Calculated properties

Crystal, Space group, Case, Functional, Remark, Result
first intermediate in the aqueous cleavage of the Si-O bond of Si(CH3)(OH)2-OSi(OH)3 (a cluster model of a low-k organosilicate) by H2F3⁻, -, "3 further explicit waters, etchant at 1 mol/L, associative path; at this point: adduct", B3LYP-D4/C-PCM, -, Si-O distance (bond to the leaving group) 1.690 Å; Si-F distance (new bond) 1.747 Å; angle between the new bond and the bond to the leaving group 91 degrees
fragmentation of adsorbed CH3N(CH3)CH2CHNCH into N(CH3)2 and CH2CHNCH adspecies on Al-terminated NiAl(100), -, -, optB88-vdW//rev-vdW-DF2, the same calculation in rev-vdW-DF2 missed its lab check, activation barrier from the adsorbed reactant 0.72 eV
the gas-phase dissociation LaH(NEtMe)2 → LaH(NEtMe) + NEtMe, -, -, PBE0-D3(BJ)//ωB97X-D3(BJ), not checked against measurements, bond dissociation energy at 0 K 3.40 eV
cubic gallium(III) arsenide, -, "nearest-neighbor Se_As–Si_As pair, charge 0, atom: Se with 4 Ga at 2.54 to 2.60 Å, part of the defect", PBEsol ΔSCF on r2SCAN geometries, "such values missed their lab check, which had only other elements; one k-point can split like atoms by about 0.3 eV", core-level Se 3d binding-energy shift (relative to Se on As's site at charge +1) -0.27 eV
"Hf0.25Zr0.75O2:Sc (Pca2₁, 12.5% cation-site substitution, 3.12% of O sites vacant for charge balance)", -, "stress-free, one quasi-random Zr21Hf7Sc4O62 cell", r2SCAN+rVV10, -, mean static permittivity (at fixed strain) 30.6; static permittivity along the long axis a (at fixed strain) 20.9; static permittivity along b (at fixed strain) 26.0; static permittivity along the polar axis c (at fixed strain) 45.1
clean tantalum (110) surface, -, "ordered monolayer of the phosphonic acid C10H6F17O3P (R-PO(OH)2 → RPO3* + H2, R = 1H,1H,2H,2H-perfluorodecyl), 3.26 molecules per nm², 1 per cell", optB88-vdW on rev-vdW-DF2 geometries, not checked against measurements; noisy by about 0.05 eV, work function of the uncoated surface 4.97 eV
gaseous Ta(O)Me2, -, name: dimethyloxotantalum, G0W0@ωB97X-D3(BJ)//ωB97X-D3(BJ), not checked against measurements, "binding energy of occupied level 7 (counted from the highest, with levels of like energy grouped) 14.5 eV; binding energy of occupied level 8 (counted from the highest, with levels of like energy grouped) 22.1 eV; binding energy of occupied level 9 (counted from the highest, with levels of like energy grouped) 26.9 eV"
the transition state of the gas-phase ligand exchange Pt(CH3)3Cp + Zn(C2H5)2 → Pt(C2H5)(CH3)2Cp + Zn(C2H5)(CH3), -, "singlet path, step 2 of 2", ωB97X-D3(BJ), -, magnitude of the imaginary frequency 90 cm-1; Pt-Zn distance (additional bond between the two reactants) 2.56 Å; Pt-Zn Mayer bond order (additional bond between the two reactants) 0.20; C-Zn distance (additional bond between the two reactants) 2.70 Å; C-Zn Mayer bond order (additional bond between the two reactants) 0.14; total Hirshfeld charge on the first reactant's atoms 0.01 e
monoclinic zirconium dioxide, -, "point defect Ni_Zr, charge -1, spin 1/2, about C1 symmetry, nucleus: Ni with 6 O at 1.86 to 2.19 Å, part of the defect and with the most spin", PBEsol on HSE06 geometries, "transition-metal guests' couplings missed their lab check; much of the isotropic part may be the PAW potential's error; the orbital term is left out, and may be large", isotropic ⁶¹Ni hyperfine coupling a 28.7 MHz
bare AlN(10-10), -, "surface N atom (bonded to 3 Al, and to C of the adsorbate; level with the adsorbate-free surface's top heavy atom) beside reacted W(CO)6 (split into C6O5W (on Al and N) and O (on Al)), coverage 1.08 per nm²", PBEsol ΔSCF on r2SCAN+rVV10 geometries, "its lab check passed, but had no case like this; other products may be lower", "core-level N 1s binding energy (from the vacuum level of the adsorbate-free surface, calibrated to one measured line) 402.81 eV; core-level N 1s binding-energy shift (relative to the substrate's own line) 1.45 eV"
ferroelectric LiNbO3, R3c, interstitial Pt, DFT-HSE06, "a lower state may be missing; spin-orbit coupling matters here, and is left out; less sure for a partly filled d or f shell; a charge may not be stable; an unsure finite-size correction; the carriers may be the host's own; the host's gap is unsure; the guest may have taken a host atom's site; this method missed its lab check", transition level above valence band (+6/+5) 0.27 eV; transition level below conduction band (+6/+5) 4.86 eV
a-Ga-Zn-O (Ga:Zn = 5:1) containing an O_i defect, -, "charge 0, as a peroxide ion, with O bonded to Ga at 1.92 Å, Ga at 2.02 Å, and O bonded to Zn at 1.99 Å, Ga at 2.05 Å", DFT-r2SCAN, a learned potential made the glass, "O-O bond length 1.469 Å; highest harmonic wavenumber of the defect's atoms, with the host held 912 cm-1; mean Bader charge of that O -0.72 e"
clean rutile SnO2(110) slab, -, "ordered monolayer of the carboxylic acid C3H6O2 (R-COOH → RCOO* + H*, R = ethyl, H* on a surface anion), 3.11 molecules per nm², 2 per cell", BEEF-vdW on rev-vdW-DF2 geometries, this kind of calculation missed its lab check; sensitive to the slab's thickness; such changes were mostly too negative, "change in work function on coating (the step in the vacuum level, with no band bending) -1.87 eV"
amorphous CaMgSi2O6, -, "one He atom, at one cell's bottleneck, in a ring of 3 Ca, 1 Mg, 2 Si and 6 O atoms, centred 1.56 Å from the nearest atom of the undisturbed glass, closest contact He to O 2.15 Å, at the transition state", r2SCAN+rVV10, a learned potential made the glass; bonds of the glass change, harmonic wavenumber of the guest with the glass held still (highest mode) 610 cm-1; harmonic wavenumber of the guest with the glass held still (2nd highest mode) 430 cm-1
H interstitial close to the Si(001)/HfO2 interface, -, "0.1 Å into the amorphous HfO2 from interface 2, the lower (001) face of Si against HfO2, bonded to 1 O at charge +1, bonded to 1 H at charge -1, Fermi level at the VBM of Si, against H2 molecules", DFT-HSE06, one site in one model; its rebonding leaves an atom further out short of a bond; not checked against measurements, formation energy (charge 0) 0.84 eV
"Pca2₁ Hf0.5Zr0.5O2:N (3.12% anion-site substitution, 1.56% of O sites vacant for charge compensation)", -, "clamped to the polar phase's (111) plane at -2% biaxial strain, in its own lowest orientation, one quasi-random Hf16Zr16O61N2 cell", DFT-r2SCAN, not checked against measurements, shortest edge of the pseudocubic cell 5.031 Å; middle edge of the pseudocubic cell 5.058 Å; longest edge of the pseudocubic cell 5.222 Å
a-SiO2 (4.1 OH/nm²), -, "reaction O-H* + O-Ti(C5H5)(NMe2)2* → (O)2Ti(C5H5)(NMe2)* + HNMe2 (later ligand exchange; following O-H* + TiCp(NMe2)3 → O-Ti(C5H5)(NMe2)2* + HNMe2; the grafted Ti is bonded to one O of the surface), 1.45 nm² cell", transition-state theory on RPBE//r2SCAN+rVV10, r2SCAN+rVV10 missed its lab check on barriers; one patch of a glass that a learned potential made, log10 of the rate constant of crossing the barrier in s⁻¹ (100 °C) 8.0; log10 of the rate constant of crossing the barrier in s⁻¹ (200 °C) 9.0; log10 of the rate constant of crossing the barrier in s⁻¹ (300 °C) 9.6; log10 of the rate constant of crossing the barrier in s⁻¹ (400 °C) 10.1
a-In-Zn-O (cation ratio In:Zn = 5:1), -, "O atom (bonded to 4 In; 3.97 Å from the defect) at interstitial H (charge -1; as a hydroxyl; nearest metals Zn at 2.5 Å, In at 2.7 Å, In at 2.9 Å, In at 2.9 Å and In at 3.1 Å)", HSE06 on r2SCAN geometries, "such values missed their lab check; a learned potential made the glass; it may ionize in a larger cell; metals trap two of the electrons, and in HSE06 such forms are almost never as stable as charge +1; includes a lasting rearrangement of the glass", quadrupole coupling C_Q of ¹⁷O 3.13 MHz
InN(0001) with co-adsorbed H on surrounding sites, -, "reaction NH2* + H* → NH3(g) (recombinative desorption) at two neighbouring top atoms (In-NH2 and In-H), H on three top atoms in four, 1.30 nm² cell", rev-vdW-DF2//r2SCAN+rVV10, r2SCAN+rVV10 missed its lab check on barriers; a structure isn't fully relaxed; its electronic state is in doubt; the surface rearranged as it relaxed, "reverse barrier (from the adsorbed products) 1.46 eV; overall barrier (largest rise from any state to a later one, desorption included) 1.25 eV"
the intermediate in the aqueous cleavage of the Al-As bond of Al(OH)2(H2O)-AsH2 (a cluster model of AlAs) by HCl, -, "3 further explicit waters, etchant at 1 mol/L, its parts already together, direct path with no adduct; at this point: with the bond whole and no new group other than water on the metal", ωB97M-V/SMD//B3LYP-D4, -, Al-As Wiberg bond order (bond to the leaving group) 0.37; intrinsic atomic orbital charge on the central Al 1.44 e; intrinsic atomic orbital charge on the leaving As 0.26 e
β-Si3N4(10-10) with 4.5 NH2 and 4.5 NH per nm², -, "band of the wag of NH2 bonded to Hf and Si (mixed with the twist of NH2 bonded to Hf and Si; one mode per cell) at the reacting site after the step N-H* + HfCl4 → N-HfCl3* + HCl, 1.3 nm² cell", rev-vdW-DF2, such values missed their lab check in r2SCAN+rVV10; the product may have lower forms, harmonic wavenumber 959 cm-1
Ge(100)-(2×1):F with one F per dimer atom, -, "etch step (*Ge)2(*GeF)GeF + Cl2(g) → (*Ge)2GeClF + *GeClF (Cl2 breaking the Ge-Ge dimer bond), 1.28 nm² cell", r2SCAN+rVV10, "a state is metallic, and so sensitive to the k-mesh", "Ge-Cl distance at the transition state (a bond that the reaction forms, shorter of two) 2.44 Å; Ge-Cl distance at the transition state (a bond that the reaction forms, longer of two) 3.25 Å; Cl-Cl distance at the transition state (a bond that the reaction breaks) 2.23 Å; Ge-Ge distance at the transition state (a bond that the reaction breaks) 2.72 Å; lower bound on the transition state's imaginary frequency 221 cm-1"
gaseous PH2(NCO), -, name: (isocyanato)phosphine, binary-encounter-Bethe (BEB) theory on Hartree-Fock orbitals with an ωB97M-V threshold, this method missed its lab check, peak total electron-impact ionization cross section 7.91 Å²
tetragonal ordered Mg0.5Zn0.5Se, "P-4m2, #115", "point defect B_Se, an ordered alloy", DD-RSH-CAM, -, transition level above valence band (0/-1) 2.09 eV; transition level below conduction band (0/-1) 1.66 eV; transition level above valence band (-1/-2) 3.34 eV; transition level below conduction band (-1/-2) 0.41 eV
cubic ordered Ga0.25Al0.75P, "P-43m, #215", "point defect Ni_Ga, an ordered alloy, in the growth that favours it most, with chemical potentials relative to the elements of -0.66 eV for Ni and -0.74 eV for Ga", r2SCAN with HSE06 band edges, not converged with the cell's size; not checked against measurements, formation energy with Fermi level at valence band top (charge +1) 1.91 eV
"aqueous conversion of [Ba(C4H5O6)(H2O)8]⁺ (tricapped trigonal prismatic, singlet, ligand bound by 1 carboxyl O, protonated at alcohol O ×2 and carboxyl O) to [Ba(C4H5O6)(H2O)7]⁺ (dodecahedral, singlet, ligand bound by 1 carboxyl O, protonated at alcohol O ×2 and carboxyl O)", -, "balanced by liquid water; ligand, in any protonation state: L-tartrate", ωB97M-V/SMD//B3LYP-D4 with no outer waters, not checked against measurements, standard Gibbs energy change at 25 °C 3.9 kJ/mol
a-In-Ga-O (cation ratio In:Ga = 1:1), -, "In atom (neighbours O at 2.07, 2.15, 2.18, 2.20, 2.27 and 2.28 Å; nearest metal Ga at 3.20 Å; 6.24 Å from the defect) at an O vacancy holding one H (charge 0; as H on metal; the missing O was bonded to 3 In and 1 Ga; nearest metals Ga at 2.1 Å, In at 2.5 Å, In at 2.7 Å, In at 3.2 Å and In at 3.2 Å)", DFT-r2SCAN, not checked against measurements; a learned potential made the glass; this method's Ga and In couplings were 30 to 70% too small in two measured radicals; the isotropic part lacks core polarization; this form is never the stable one in HSE06, isotropic ¹¹⁵In hyperfine coupling 101 MHz; principal ¹¹⁵In hyperfine value (smallest in size) 100 MHz; principal ¹¹⁵In hyperfine value (middle in size) 100 MHz; principal ¹¹⁵In hyperfine value (largest in size) 104 MHz
4H-silicon carbide, -, "point defect Pt_i, 4H polytype, charge -1, spin 1/2, about C1 symmetry, nucleus: Si with 4 C at 1.87 to 1.90 Å and 1 Si at 2.54 Å, 2.54 Å from the atom with the most spin", DD-PBE0 on HSE06 geometries, -, net spin on the atom (in its Voronoi cell) 0.043 electrons
shorted FeCAP made of (001)-oriented Pca21 ZrO2 and Mo(110) electrodes, -, "8 cation planes thick, bcc Mo strained to fit the film, abrupt single-domain model, polarization counted from cubic fluorite, with 1 O removed for each outermost cation at its top interface, polarized toward the top interface", r2SCAN+rVV10, not checked against measurements, out-of-plane zero-field polarization of the structure in the film's middle (counted from cubic fluorite) 42.1 μC/cm²; electric displacement field in the film's middle 39.8 μC/cm²; out-of-plane strain in the film's middle (relative to the bulk at the same in-plane lattice) 0.3 %; mean out-of-plane polar cation-anion offset in the bulk 0.29 Å
"uncharged 180° domain wall in an SnS-type monolayer of Sn2STe (Sn and S above, Sn and Te below)", -, "started on a row with a lower metal, two walls per 6 cells", DFT (LDA), "not checked against measurements; the wall may be at a saddle, and functionals differ widely", wall energy (negative if stripes are preferred) 25.70 meV/Å; peak polar displacement between the walls as a share of the uniform layer's 0.96
a-In-Zn-O (cation ratio In:Zn = 1:2), -, "Zn atom (bonded to 4 O; 3.20 Å from the defect) at an O vacancy holding one H (charge -1; as H on metal; the missing O was bonded to 4 Zn; nearest metals Zn at 1.7 Å, Zn at 1.8 Å, Zn at 2.3 Å, Zn at 3.2 Å and Zn at 3.4 Å)", DFT-r2SCAN, "not checked against measurements; a learned potential made the glass; it may ionize in a larger cell; metals trap two of the electrons, and in HSE06 such forms are almost never as stable as charge +1; includes a lasting rearrangement of the glass; without the cell's charged background, about 0.2 eV higher per unit of positive charge; with the core hole its sign may differ", initial-state Zn 1s binding-energy shift (relative to its element's mean in the defect-free film) 0.05 eV; initial-state Zn 1s binding-energy shift (relative to the same atom without the defect) -0.11 eV
baddeleyite-type hafnia, -, "nearest-neighbor S_O–Sc_Hf pair, charge 0, spin 1/2, on the O site with 3 Hf at a mean 2.08 Å, about C1 symmetry, nucleus: O with 3 Hf at 2.08 to 2.15 Å, 2.99 Å from the atom with the most spin", PBEsol on HSE06 geometries, this charge is never the stable one, isotropic ¹⁷O hyperfine coupling a -5.57 MHz; axial ¹⁷O hyperfine coupling b (A∥ = a + 2b) -4.49 MHz; quadrupole coupling eQVzz/h of ¹⁷O 1.53 MHz; net spin on the atom (in its Voronoi cell) 0.032 electrons